Q: What does DFT (LDA) give for NiCu (space group P3m1, #156) (at p = 2 GPa)?
A: The density of states N(E) averaged over approximately E_F ± 0.2 eV is 1.188 states/eV per atom, the Fermi-surface average of v_F is 2.401 10⁵ m/s, the spin polarisation in the vicinity of the Fermi level is -52.28 % and the maximum local spin moment is 0.359 μ_B.

Q: What does SevenNet-l3i5 (machine-learned potential) give for GaSb2Se (space group R3m, #160) (remark: without LO-TO splitting)?
A: The top zone-centre optical mode is 164 1/cm.

Task: estimate the HISS result for VSn4Te10 (space group P-3m1) (-2% uniaxial strain along [11-20]).
Answer: net magnetization 0.13 μ_B/atom

Q: What does DFT (LDA) give for WMoCo8Al2 (space group P3m1, #156)?
A: The density of states N(E) averaged over approximately E_F ± 0.4 eV is 1.398 states/eV per atom and the maximum local spin moment is 0.000 μ_B.